DFT results

Calculations on the elementary step CH3NH2* → CH2NH2* + H* on Si-terminated MoSi2(10-11) (hexagonal phase) with rev-vdW-DF2 (remark: this method missed its lab check) yield an intrinsic activation energy of the surface step, from the adsorbed reactant of 1.49 eV and an ETS relative to the gas-phase reactant of 0.20 eV.
With r²SCAN+rVV10, we obtain for ZrO2:Sr (6.25 cat%) in the monoclinic P21/c phase with compensating V_O on 3.12% of sites (epitaxially strained to the (001) plane of the polar phase at 0% biaxial strain, in its own lowest-energy orientation, single Zr30Sr2O62 SQS) an average Z*_Born(Sr) of 2.65 e, an average Z*_Born(Zr) of 5.24 e and an average Z*_Born(O) of -2.62 e.
With transition-state theory on r²SCAN+rVV10 (no better than guessing on published processes), we obtain for the initial uptake of tetrakis(dimethylamido)hafnium after the inhibitor acetylacetone (enol) (100 Pa; a layer with a one-molecule gap in each cell wherever it stays) on TiN(111) having a complete layer of O at the next N positions with H on one O in three, as against amorphous HfO2 with 6.7 OH/nm² (p_precursor = 10 Pa) (remark: this method missed its lab check on sticking probabilities; first steps on ideal surfaces, not a film's selectivity; one patch of a glass that a learned potential made; the limits are for a further step that takes 1 s or no time; this approach missed its lab check on selectivity; uptake on HfO2 is rough; uptake on oxidised TiN is rough) a lower bound on log10 of the oxidized TiN:HfO2 uptake-rate ratio at 150 °C of 7.3, a lower bound on log10 of the oxidized TiN:HfO2 uptake-rate ratio at 250 °C of 7.9, a lower bound on log10 of the oxidized TiN:HfO2 uptake-rate ratio at 350 °C of 8.3, an upper limit of log10 of the uptake rate on oxidised TiN over that on HfO2 at 150 °C of 18.0, an upper limit of log10 of the uptake rate on oxidised TiN over that on HfO2 at 250 °C of 17.3 and an upper limit of log10 of the uptake rate on oxidised TiN over that on HfO2 at 350 °C of 16.1.
With r²SCAN+rVV10, we obtain for the reaction SiMe2(NMe2)2 → SiMe2(NMe2)* + NMe2* (dissociative adsorption) on bare α-Al2O3(0001) (1.37 nm² cell) a d_Si-O (new bond, final state) of 1.69 angstrom and a d_N-Al (new bond, final state) of 1.81 angstrom.
With transition-state theory on r²SCAN+rVV10, we obtain for the etch step (*Ge)2(*GeF)GeF + HF(g) → (*Ge)2GeF2 + *GeHF (HF breaking the Ge-Ge dimer bond) on Ge(100)-(2×1):F with one F per dimer atom (1.28 nm² surface cell) (remark: this method missed its lab check on barriers) a log10(r/s⁻¹) for barrier crossing per vacant site from the gas at 1 Torr and 25 °C of -9.8, a log10(r/s⁻¹) for barrier crossing per vacant site from the gas at 1 Torr and 250 °C of -4.2, a log10(r/s⁻¹) for barrier crossing per vacant site from the gas at 1 Torr and 600 °C of -1.1, a log10(k/s⁻¹) for barrier crossing from the adsorbed state at 25 °C of -7.7, a log10(k/s⁻¹) for barrier crossing from the adsorbed state at 250 °C of 1.2 and a log10(k/s⁻¹) for barrier crossing from the adsorbed state at 600 °C of 5.9.
With HSE06 ΔSCF on r²SCAN geometries, we obtain for C_N in β-Si3N4 (charge -1, on the N site with 3 Si at 1.73 to 1.74 Å, atom: Si with 1 C at 1.74 Å and 3 N at 1.76 Å, 1.7 Å from the defect) (remark: such values missed their lab check; the frozen core may make Si's shifts 10 to 20% too large) a Si 2p core-level shift relative to the perfect crystal of -1.54 eV.
With DFT (PBEsol), we obtain for tetragonal PdO in P4_2/mmc, No. 131 (relaxed using the r2SCAN functional) (remark: it has a gap, or nearly one, in some functional, so may be no metal) a ballistic-limit conductance per cross-sectional area, current crossing the (001) plane of 0.124 ×10¹⁵ S/m², a ballistic-limit conductance per cross-sectional area, current crossing the (100) plane of 0.176 ×10¹⁵ S/m², a ballistic-limit conductance per cross-sectional area, current crossing the (110) plane of 0.182 ×10¹⁵ S/m², a ballistic-limit conductance per cross-sectional area, current crossing the (101) plane of 0.168 ×10¹⁵ S/m² and a ballistic-limit conductance per cross-sectional area, current crossing the (111) plane of 0.177 ×10¹⁵ S/m².
With detailed balance with unit sticking on optB88-vdW//rev-vdW-DF2, we obtain for CpH on Mo(321) (remark: the same calculation in rev-vdW-DF2 missed its lab check on binding energies) a log10 of the thermal desorption rate constant k_des in s⁻¹ at 200 °C of -8.5, a log10 of the thermal desorption rate constant k_des in s⁻¹ at 300 °C of -4.0 and a log10 of the thermal desorption rate constant k_des in s⁻¹ at 400 °C of -0.8.
Calculations on gaseous GeH3 with ωB97M-V//ωB97X-D3(BJ) yield a ground-state spin multiplicity of 2.
Calculations on an isolated neutral F–Kr atom pair (unrestricted formalism, lowest electronic state obtained) with scalar-relativistic r²SCAN yield a net number of unpaired electrons at 0.45 Å of 1, a net number of unpaired electrons at 0.5 Å of 1, a net number of unpaired electrons at 0.6 Å of 1, a net number of unpaired electrons at 0.7 Å of 1, a net number of unpaired electrons at 0.8 Å of 1 and a net number of unpaired electrons at 0.9 Å of 1.
With HISS, we obtain for an N DB with three Ga back bonds near the Si3N4/(1-100) GaN interface (1.0 Å into the GaN from interface 2, total charge 0, reaction: N• + H2 → N-H + H) (remark: one path at one site in one model; the start was held apart, and is no minimum; not checked against measurements) an energy change from the isolated neutral dangling bond and gaseous H2 to the initial state of 1.06 eV.
With r²SCAN+rVV10, we obtain for one In atom on a perfect, vacancy-free 1T-PtSe2 ML sheet (freestanding) (at the transition state for crossing the sheet) a deformation energy, E_def, of the 2D sheet of 5.29 eV.